First-principles data

Task: estimate the DFT-r2SCAN result for Ni2Pd6Te (I4/mmm) (remark: the magnetic order is undecided).
Answer: total magnetic moment per atom 0.32 μB/atom

Q: What does DFT-r2SCAN give for Mg3FeRu3Sb2TeO20 (#35)?
A: The volume is 10.8 Å^3/atom.

Q: What does r²SCAN+rVV10 give for NbRuWTe6 (P-1)?
A: The density is 8.06 g/cm^3, the E_compound − E_competing phases is 23 meV/atom, the cohesive energy is 4.43 eV atom⁻¹ and the total density of states (TDOS) at E_F is 0.20 per eV per atom.

Task: estimate the r²SCAN+rVV10 result for AgCo2InTe6 (#4).
Answer: largest local moment 1.18 μ_B, net magnetization 0.10 T, abs((N_↑ − N_↓)/(N_↑ + N_↓)) at E_F 97 % and magnetic energy difference ΔE = E_other − E_FM (lowest-energy other order) 12 meV per magnetic atom

Q: What does r²SCAN+rVV10 give for SnMoN2 (Pmn21)?
A: The volume is 14.0 Å^3/atom.

Task: estimate the DFT-r2SCAN result for GaTc3O12 (#146) (no spin).
Answer: ΔH_f -1.39 eV atom⁻¹

Task: estimate the DFT-r2SCAN result for Mg2WFe (P4/nmm).
Answer: ΔH_f 0.12 eV atom⁻¹

Task: estimate the DFT-r2SCAN result for Ti2NbAl2 (#71) (remark: the magnetic order is undecided).
Answer: total magnetic moment per atom 0.00 μB/atom